Formula  Symmetry  Case  Functional  Remark  ⁶⁹Ga isotropic hyperfine coupling [MHz]  Axial hyperfine coupling constant b of ⁶⁹Ga (with A∥ = a + 2b) [MHz]
wurtzite GaN  P63mc  Os on Ga's site, charge +3, spin 1, about C3v symmetry, nucleus: Ga with 4 N at 1.94 to 1.96 Å, 4.55 Å from the atom with the most spin, mean of 3 alike  PBEsol on HSE06 geometries  the isotropic part lacks core polarization  -1.51  -0.18
beta-gallium oxide  -  titanium–calcium defect pair (TiGa–CaGa), charge +1, spin 1/2, on the Ga site with 6 O at a mean 2.00 Å and the Ga site with 6 O at a mean 2.00 Å, about C1 symmetry, nucleus: Ga with 6 O at 1.93 to 2.07 Å, 2.07 Å from the atom with the most spin  r²SCAN on HSE06 geometries  the isotropic part lacks core polarization; in a test radical the isotropic part was over 25% off the all-electron value  -43.9  -0.60